Relaxed structures from a DFT study of CH3 adsorbed on Al/Ir-terminated IrAl(110) precovered with 2.9 CH2CHCH2 per nm²

They can include metastable forms and reference structures, such as a clean host or a free molecule. Learned potentials proposed many of the starting structures, and made any amorphous part.

A slab (Al32C10H18Ir32), relaxed in rev-vdW-DF2 with the first 32 atoms held:
92
Lattice="10.4141 0 0 -3.4714 9.8185 0 0 0 22.5" pbc="T T F"
Ir 0.868 1.227 6
Al 3.471 1.227 6
Ir 6.075 1.227 6
Al 8.678 1.227 6
Al 0 3.682 6
Ir 2.603 3.682 6
Al 5.207 3.682 6
Ir 7.81 3.682 6
Ir -0.868 6.136 6
Al 1.736 6.136 6
Ir 4.339 6.136 6
Al 6.943 6.136 6
Al -1.736 8.591 6
Ir 0.868 8.591 6
Al 3.471 8.591 6
Ir 6.075 8.591 6
Al 0 0 8.126
Ir 2.603 0 8.126
Al 5.207 0 8.126
Ir 7.81 0 8.126
Ir -0.868 2.455 8.126
Al 1.736 2.455 8.126
Ir 4.339 2.455 8.126
Al 6.943 2.455 8.126
Al -1.736 4.909 8.126
Ir 0.868 4.909 8.126
Al 3.471 4.909 8.126
Ir 6.075 4.909 8.126
Ir -2.603 7.364 8.126
Al 0 7.364 8.126
Ir 2.603 7.364 8.126
Al 5.207 7.364 8.126
Ir 0.864 1.229 10.226
Ir 6.067 1.23 10.223
Ir 2.647 3.656 10.227
Ir 7.822 3.681 10.227
Ir 4.337 6.128 10.217
Ir -0.906 6.16 10.225
Ir 0.871 8.575 10.22
Ir 6.086 8.591 10.223
Al 3.482 1.223 10.283
Al 8.687 1.237 10.283
Al 0.014 3.686 10.279
Al 5.208 3.675 10.3
Al 1.732 6.123 10.279
Al 6.939 6.145 10.284
Al -1.729 8.58 10.3
Al 3.469 8.578 10.3
Al 6.908 2.488 12.35
Ir 0.89 4.904 12.282
Al 5.149 7.388 12.348
Ir 2.651 0.036 12.389
Ir 7.871 0.046 12.384
Al 1.704 2.481 12.38
Al -1.658 4.883 12.372
Al 3.489 4.9 12.437
Ir 6.11 4.951 12.391
Ir 2.592 7.331 12.437
Al 0.009 7.352 12.438
Al -3.389 9.79 12.361
Al 1.82 9.764 12.354
Ir 4.339 2.394 12.488
Ir 9.546 2.42 12.482
Ir 7.796 7.322 12.493
C 3.108 0.322 14.495
C 8.136 0.482 14.491
C 4.182 1.357 14.517
C 9.334 1.364 14.51
C 6.418 5.34 14.505
C 7.571 6.277 14.538
C 3.881 2.75 14.607
C 9.24 2.783 14.631
C 2.603 7.302 14.608
C 7.399 7.69 14.625
H -0.133 0.894 14.814
H 2.847 3.03 14.85
H 5.17 1.029 14.867
H 7.266 1.006 14.921
H 8.265 3.19 14.922
H -1.877 5.865 14.86
H 6.395 8.05 14.88
H 2.208 0.68 15.021
H -0.326 3.34 15.036
H 4.622 3.42 15.047
H 6.633 4.403 15.037
H 5.521 5.798 14.954
H 1.93 6.528 14.998
H 3.612 7.1 15.001
H 2.289 8.275 15.013
H -0.031 9.202 14.962
H -2.21 8.289 15.053
H 4.809 9.366 15.05

A slab (Al32C10H18Ir32), relaxed in rev-vdW-DF2 with the first 32 atoms held:
92
Lattice="10.4141 0 0 -3.4714 9.8185 0 0 0 22.5" pbc="T T F"
Ir 0.868 1.227 6
Al 3.471 1.227 6
Ir 6.075 1.227 6
Al 8.678 1.227 6
Al 0 3.682 6
Ir 2.603 3.682 6
Al 5.207 3.682 6
Ir 7.81 3.682 6
Ir -0.868 6.136 6
Al 1.736 6.136 6
Ir 4.339 6.136 6
Al 6.943 6.136 6
Al -1.736 8.591 6
Ir 0.868 8.591 6
Al 3.471 8.591 6
Ir 6.075 8.591 6
Al 0 0 8.126
Ir 2.603 0 8.126
Al 5.207 0 8.126
Ir 7.81 0 8.126
Ir -0.868 2.455 8.126
Al 1.736 2.455 8.126
Ir 4.339 2.455 8.126
Al 6.943 2.455 8.126
Al -1.736 4.909 8.126
Ir 0.868 4.909 8.126
Al 3.471 4.909 8.126
Ir 6.075 4.909 8.126
Ir -2.603 7.364 8.126
Al 0 7.364 8.126
Ir 2.603 7.364 8.126
Al 5.207 7.364 8.126
Ir 0.863 1.229 10.226
Ir 6.067 1.231 10.222
Ir 2.646 3.657 10.227
Ir 7.817 3.684 10.224
Ir 4.326 6.134 10.219
Ir -0.901 6.166 10.226
Ir 0.87 8.579 10.219
Ir 6.084 8.582 10.224
Al 3.479 1.224 10.283
Al 8.685 1.238 10.284
Al 0.01 3.687 10.279
Al 5.207 3.679 10.302
Al 1.729 6.124 10.28
Al 6.939 6.141 10.283
Al -1.736 8.586 10.301
Al 3.466 8.581 10.3
Ir 0.872 4.908 12.279
Al 5.149 7.407 12.345
Ir 2.641 0.044 12.391
Ir 7.853 0.06 12.386
Al 1.7 2.488 12.385
Al 6.905 2.495 12.362
Al -1.68 4.871 12.382
Al 3.478 4.901 12.423
Ir 6.133 4.94 12.39
Ir 2.596 7.33 12.441
Al 0.004 7.357 12.422
Al -3.394 9.792 12.364
Al 1.811 9.768 12.351
Ir 4.33 2.403 12.485
Ir 9.548 2.411 12.48
Ir 7.774 7.329 12.487
C 3.133 0.311 14.493
C 8.186 0.443 14.493
C 4.205 1.347 14.508
C 9.346 1.378 14.509
C 6.14 5.553 14.479
C 6.815 6.885 14.502
C 3.91 2.74 14.614
C 9.183 2.794 14.617
C -2.18 7.011 14.608
C 2.542 7.345 14.611
H -0.105 0.956 14.83
H 5.198 1.017 14.841
H 2.881 3.023 14.873
H 8.184 3.161 14.884
H 5.131 5.611 14.911
H -1.605 6.111 14.861
H 6.213 7.734 14.855
H 2.237 0.66 15.031
H 7.302 0.911 14.957
H -0.417 3.39 15.035
H 4.664 3.399 15.048
H 6.718 4.806 15.047
H 1.873 6.566 14.998
H 3.546 7.165 15.025
H 2.206 8.318 15.001
H 0.007 9.192 14.952
H 4.92 9.324 15.03
H -1.772 7.921 15.052

A slab (Al32C10H18Ir32), relaxed in rev-vdW-DF2 with the first 32 atoms held:
92
Lattice="10.4141 0 0 -3.4714 9.8185 0 0 0 22.5" pbc="T T F"
Ir 0.868 1.227 6
Al 3.471 1.227 6
Ir 6.075 1.227 6
Al 8.678 1.227 6
Al 0 3.682 6
Ir 2.603 3.682 6
Al 5.207 3.682 6
Ir 7.81 3.682 6
Ir -0.868 6.136 6
Al 1.736 6.136 6
Ir 4.339 6.136 6
Al 6.943 6.136 6
Al -1.736 8.591 6
Ir 0.868 8.591 6
Al 3.471 8.591 6
Ir 6.075 8.591 6
Al 0 0 8.126
Ir 2.603 0 8.126
Al 5.207 0 8.126
Ir 7.81 0 8.126
Ir -0.868 2.455 8.126
Al 1.736 2.455 8.126
Ir 4.339 2.455 8.126
Al 6.943 2.455 8.126
Al -1.736 4.909 8.126
Ir 0.868 4.909 8.126
Al 3.471 4.909 8.126
Ir 6.075 4.909 8.126
Ir -2.603 7.364 8.126
Al 0 7.364 8.126
Ir 2.603 7.364 8.126
Al 5.207 7.364 8.126
Ir 0.903 1.195 10.228
Ir 6.084 1.229 10.214
Ir 2.604 3.677 10.209
Ir 7.766 3.704 10.221
Ir -0.883 6.145 10.202
Ir 0.87 8.589 10.245
Ir 6.071 8.603 10.221
Al 3.474 1.226 10.281
Al 8.686 1.237 10.278
Al -0.01 3.667 10.261
Al 5.205 3.691 10.299
Al 1.733 6.129 10.282
Ir 4.341 6.142 10.254
Al 6.934 6.14 10.284
Al -1.734 8.599 10.298
Al 3.471 8.595 10.314
Ir 9.541 2.464 12.273
Al 1.81 9.797 12.349
Al 0.011 0.006 12.42
Ir 7.84 0.044 12.438
Ir 4.314 2.418 12.385
Al 1.686 2.503 12.404
Al 6.939 2.471 12.408
Al 3.491 4.83 12.384
Al -1.67 4.881 12.364
Ir 0.904 4.912 12.366
Ir 7.799 7.315 12.388
Al -0.074 7.379 12.351
Al 5.161 7.431 12.357
Ir 2.644 0.042 12.485
Ir 6.088 4.972 12.488
Ir 2.539 7.297 12.473
C 0.796 5.525 14.445
C 3.618 0.536 14.503
C 4.21 1.901 14.49
C 6.307 5.993 14.522
C 1.518 6.834 14.478
C 7.371 7.033 14.495
C 7.857 0.228 14.605
C 2.214 0.305 14.622
C 6.596 4.597 14.598
C 2.944 6.864 14.574
H 7.628 4.298 14.819
H -0.223 5.612 14.846
H 3.415 5.898 14.809
H 0.82 9.552 14.831
H 1.581 1.159 14.894
H 8.266 1.195 14.929
H 5.333 6.321 14.894
H 0.963 7.691 14.879
H 6.846 0.124 15.027
H 5.202 1.908 14.96
H 3.562 2.626 15.008
H 1.327 4.759 15.029
H -2.133 6.693 15.014
H 7.027 7.966 14.963
H 5.85 3.942 15.052
H 3.42 7.715 15.064
H -1.591 9.179 15.055
H 5.017 9.264 15.053

A slab (Al32C10H18Ir32), relaxed in rev-vdW-DF2 with the first 32 atoms held:
92
Lattice="10.4141 0 0 -3.4714 9.8185 0 0 0 22.5" pbc="T T F"
Ir 0.868 1.227 6
Al 3.471 1.227 6
Ir 6.075 1.227 6
Al 8.678 1.227 6
Al 0 3.682 6
Ir 2.603 3.682 6
Al 5.207 3.682 6
Ir 7.81 3.682 6
Ir -0.868 6.136 6
Al 1.736 6.136 6
Ir 4.339 6.136 6
Al 6.943 6.136 6
Al -1.736 8.591 6
Ir 0.868 8.591 6
Al 3.471 8.591 6
Ir 6.075 8.591 6
Al 0 0 8.126
Ir 2.603 0 8.126
Al 5.207 0 8.126
Ir 7.81 0 8.126
Ir -0.868 2.455 8.126
Al 1.736 2.455 8.126
Ir 4.339 2.455 8.126
Al 6.943 2.455 8.126
Al -1.736 4.909 8.126
Ir 0.868 4.909 8.126
Al 3.471 4.909 8.126
Ir 6.075 4.909 8.126
Ir -2.603 7.364 8.126
Al 0 7.364 8.126
Ir 2.603 7.364 8.126
Al 5.207 7.364 8.126
Ir 0.856 1.234 10.228
Ir 6.074 1.235 10.222
Ir 2.642 3.65 10.225
Ir 7.817 3.685 10.225
Ir 4.325 6.133 10.219
Ir -0.902 6.168 10.227
Ir 0.862 8.585 10.217
Ir 6.084 8.582 10.224
Al 3.482 1.222 10.283
Al 8.684 1.24 10.284
Al 0.008 3.691 10.278
Al 5.2 3.682 10.303
Al 1.728 6.126 10.279
Al 6.939 6.142 10.283
Al -1.738 8.587 10.299
Al 3.462 8.583 10.301
Ir 0.865 4.921 12.281
Al 5.144 7.412 12.347
Al -3.399 9.791 12.349
Ir 2.664 0.023 12.392
Ir 7.836 0.073 12.387
Al 1.703 2.512 12.373
Al 6.899 2.498 12.36
Al -1.686 4.873 12.378
Al 3.476 4.903 12.435
Ir 6.124 4.947 12.39
Ir 2.601 7.325 12.436
Al 0.002 7.364 12.438
Al 1.795 9.76 12.361
Ir 4.313 2.414 12.485
Ir 9.553 2.408 12.479
Ir 7.765 7.336 12.489
C 8.256 0.398 14.489
C 2.81 0.532 14.498
C 9.371 1.388 14.503
C 3.376 1.91 14.522
C 6.164 5.532 14.486
C 6.828 6.87 14.511
C 4.781 2.14 14.612
C 9.138 2.795 14.604
C -2.166 7.007 14.606
C 2.493 7.381 14.604
H -0.069 1.018 14.848
H -1.583 6.109 14.847
H 5.407 1.277 14.868
H 2.708 2.717 14.851
H 8.12 3.115 14.861
H 5.158 5.574 14.927
H 6.222 7.71 14.87
H 1.834 0.485 15.001
H 7.364 0.803 14.991
H 5.132 3.079 15.046
H -0.497 3.429 15.033
H 6.759 4.789 15.041
H 1.975 6.497 14.996
H 3.507 7.409 15.028
H -1.758 7.917 15.05
H 1.966 8.275 14.974
H 5.055 9.281 14.997
H 0.016 9.634 14.991

A slab (Al32C10H18Ir32), relaxed in rev-vdW-DF2 with the first 32 atoms held:
92
Lattice="10.4141 0 0 -3.4714 9.8185 0 0 0 22.5" pbc="T T F"
Ir 0.868 1.227 6
Al 3.471 1.227 6
Ir 6.075 1.227 6
Al 8.678 1.227 6
Al 0 3.682 6
Ir 2.603 3.682 6
Al 5.207 3.682 6
Ir 7.81 3.682 6
Ir -0.868 6.136 6
Al 1.736 6.136 6
Ir 4.339 6.136 6
Al 6.943 6.136 6
Al -1.736 8.591 6
Ir 0.868 8.591 6
Al 3.471 8.591 6
Ir 6.075 8.591 6
Al 0 0 8.126
Ir 2.603 0 8.126
Al 5.207 0 8.126
Ir 7.81 0 8.126
Ir -0.868 2.455 8.126
Al 1.736 2.455 8.126
Ir 4.339 2.455 8.126
Al 6.943 2.455 8.126
Al -1.736 4.909 8.126
Ir 0.868 4.909 8.126
Al 3.471 4.909 8.126
Ir 6.075 4.909 8.126
Ir -2.603 7.364 8.126
Al 0 7.364 8.126
Ir 2.603 7.364 8.126
Al 5.207 7.364 8.126
Ir 0.856 1.236 10.227
Ir 6.074 1.235 10.222
Ir 2.644 3.649 10.225
Ir 7.824 3.682 10.229
Ir 4.336 6.127 10.217
Ir -0.907 6.162 10.226
Ir 0.865 8.58 10.22
Ir 6.086 8.59 10.223
Al 3.483 1.218 10.281
Al 8.685 1.239 10.282
Al 0.012 3.691 10.279
Al 5.202 3.678 10.301
Al 1.731 6.124 10.278
Al 6.937 6.144 10.283
Al -1.73 8.583 10.3
Al 3.466 8.58 10.299
Al 6.905 2.493 12.346
Ir 0.881 4.918 12.284
Al -3.397 9.791 12.345
Ir 2.674 0.017 12.391
Ir 7.848 0.059 12.381
Al 1.708 2.507 12.367
Al -1.664 4.887 12.37
Al 3.483 4.903 12.446
Ir 6.095 4.962 12.393
Ir 2.595 7.329 12.433
Al 5.145 7.397 12.352
Al 1.8 9.756 12.367
Ir 4.321 2.404 12.48
Ir 9.552 2.419 12.484
Ir 7.786 7.332 12.489
Al 0.008 7.362 12.455
C 8.186 0.431 14.489
C 2.756 0.582 14.489
C 9.364 1.338 14.499
C 3.369 1.941 14.508
C 6.458 5.321 14.503
C 7.61 6.258 14.523
C 4.783 2.11 14.601
C 9.244 2.755 14.634
C 2.616 7.293 14.604
C 7.441 7.669 14.632
H -0.096 0.886 14.802
H 2.736 2.77 14.849
H -1.833 5.843 14.825
H 5.365 1.217 14.86
H 8.264 3.141 14.935
H 6.445 8.027 14.915
H 1.771 0.586 14.974
H 7.317 0.921 14.953
H 5.168 3.028 15.045
H -0.33 3.321 15.043
H 6.691 4.385 15.028
H 5.568 5.77 14.971
H 1.842 6.622 14.998
H 3.586 6.945 14.993
H 2.449 8.303 15.006
H 4.898 9.308 15.022
H -0.076 9.669 15.008
H -2.156 8.258 15.051
